Ni2Te (space group No. 63), ε_biax = +0.5% in the (010) plane | rVV10 | density of states within about 0.2 eV of the Fermi level 1.235 states/eV per atom | energy relative to the unstrained cell 0.271 meV/atom | mean in-plane stress, positive in tension 0.405 GPa
SrMgPd6 (space group No. 123) | LDA | density of states within about 0.2 eV of the Fermi level 0.914 states/eV per atom
Mg2CuAl (space group No. 38) | r²SCAN | density of states within about 0.2 eV of the Fermi level 0.300 states/eV per atom | mean Fermi velocity 9.260 10⁵ m/s | Drude plasma energy (mean over directions) 6.760 eV | resistivity times mean free path, ρλ (mean over directions) 11.23 10⁻¹⁶ Ω m²
Mo5CuAl2 (space group No. 115) | HISS | density of states within about 0.2 eV of the Fermi level 0.447 states/eV per atom
Ti3S (space group No. 63) | optB88-vdW | density of states within about 0.2 eV of the Fermi level 0.778 states/eV per atom
RuRhPt2Al4 (space group No. 99) | WC | density of states within about 0.2 eV of the Fermi level 0.289 states/eV per atom
Ta3Mg (space group No. 123), using the Ta3In cell parameters | WC | density of states within about 0.2 eV of the Fermi level 0.824 states/eV per atom | mean Fermi velocity 3.777 10⁵ m/s
In3BPSb3 (space group R3m) | r2SCAN+SOC | density of states within about 0.2 eV of the Fermi level 0.066 states/eV per atom
MgIr2Sn2 (space group No. 164) | r2SCAN+D3(BJ)-ATM | density of states within about 0.2 eV of the Fermi level 0.371 states/eV per atom
ZnNb2B6 (space group No. 191) | r2SCAN+rVV10 | density of states within about 0.2 eV of the Fermi level 0.184 states/eV per atom
Ta2PtPd (space group No. 65), (001) in-plane biaxial strain of +1.5%, no out-of-plane cell relaxation | PBEsol | density of states within about 0.2 eV of the Fermi level 0.649 states/eV per atom | mean Fermi velocity 5.377 10⁵ m/s | mean in-plane stress, positive in tension 8.437 GPa
SrMg2Sn2 (space group I4/mmm), +2.4% uniaxial strain along [110], other dimensions held | PBEsol | density of states within about 0.2 eV of the Fermi level 0.375 states/eV per atom | energy relative to the unstrained cell 2.844 meV/atom | uniaxial stress, positive in tension 1.351 GPa
PdSnSb (space group No. 216) | BLYP | density of states within about 0.2 eV of the Fermi level 0.662 states/eV per atom | mean Fermi velocity 7.086 10⁵ m/s
TaTiSi2As2 (space group No. 99), using the TaVSi2As2 cell parameters | WC | density of states within about 0.2 eV of the Fermi level 0.266 states/eV per atom
GaIn3As4 (space group No. 10), under 6 GPa | LDA (VWN) | density of states within about 0.2 eV of the Fermi level 0.371 states/eV per atom
Ba2SrSc (space group No. 47) | LDA | density of states within about 0.2 eV of the Fermi level 1.321 states/eV per atom | mean Fermi velocity 2.451 10⁵ m/s
Zr4InC2Se (space group No. 187) | HSE06 | density of states within about 0.2 eV of the Fermi level 0.160 states/eV per atom
Zn5TeSe4 (space group No. 71) | r²SCAN | density of states within about 0.2 eV of the Fermi level 0.151 states/eV per atom
BaSr2Mg (space group No. 123) | OFR2 | density of states within about 0.2 eV of the Fermi level 1.358 states/eV per atom | mean Fermi velocity 2.630 10⁵ m/s
NbMoSe3Te (space group No. 156) | r2SCAN+rVV10 (remark: doubtful: two programs disagree under rVV10) | density of states within about 0.2 eV of the Fermi level 0.196 states/eV per atom | largest spin moment on one atom 0.526 μB
B20 PtAl (space group No. 198), +1.2% uniaxial deformation along [111] | AM05 | density of states within about 0.2 eV of the Fermi level 0.203 states/eV per atom | energy relative to the unstrained cell 1.306 meV/atom | uniaxial stress, positive in tension 2.481 GPa
LaRhAs (space group No. 109), (001) in-plane biaxial strain of -2.25%, no out-of-plane cell relaxation | r²SCAN | density of states within about 0.2 eV of the Fermi level 0.500 states/eV per atom | energy relative to the unstrained cell 16.55 meV/atom | mean in-plane stress, positive in tension -5.643 GPa
TaNbGe (space group No. 107) | HSE06 | density of states within about 0.2 eV of the Fermi level 0.317 states/eV per atom | mean Fermi velocity 6.524 10⁵ m/s
MoWAl (space group No. 42), using the TiWAl cell parameters | PBEsol | density of states within about 0.2 eV of the Fermi level 0.734 states/eV per atom
MgYSiGe2 (space group No. 156) | r²SCAN | density of states within about 0.2 eV of the Fermi level 0.288 states/eV per atom | Drude plasma energy (mean over directions) 4.265 eV | Drude plasma energy (in the basal plane) 5.179 eV | resistivity times mean free path, ρλ (mean over directions) 21.98 10⁻¹⁶ Ω m² | resistivity times mean free path, ρλ (in the basal plane) 14.96 10⁻¹⁶ Ω m²
HfTaNi4Si4 (space group No. 65), under 10 GPa | PBEsol | density of states within about 0.2 eV of the Fermi level 0.541 states/eV per atom
CuSnBi (space group No. 186), under 2 GPa | HSE06 (remark: doubtful: it relaxed to a cell whose proportions differ from the given one's by over 8%) | density of states within about 0.2 eV of the Fermi level 0.344 states/eV per atom
PtRuCuAl (space group No. 131), using the PtAgCuAl cell parameters | PBEsol | density of states within about 0.2 eV of the Fermi level 1.255 states/eV per atom
LaInAlSn (space group Pmmm) | r²SCAN (remark: doubtful) | density of states within about 0.2 eV of the Fermi level 0.577 states/eV per atom | mean Fermi velocity 5.932 10⁵ m/s
FeNi2MgN (space group No. 123) | LDA | density of states within about 0.2 eV of the Fermi level 1.001 states/eV per atom | spin polarisation near the Fermi level -7.11 % | largest spin moment on one atom 1.387 μB
Si4GeSn3 (space group R3m), -2% biaxial strain in the (0001) plane | HSE06 | density of states within about 0.2 eV of the Fermi level 0.143 states/eV per atom | energy relative to the unstrained cell 8.631 meV/atom | mean in-plane stress, positive in tension -2.574 GPa
Ca2AuSb (space group P4/mmm) | PBEsol | density of states within about 0.2 eV of the Fermi level 0.303 states/eV per atom | mean Fermi velocity 6.640 10⁵ m/s | shear modulus (Hill average) 21.82 GPa | Young's modulus (Hill average) 57.26 GPa | elastic constant C11 78.68 GPa | elastic constant C12 25.08 GPa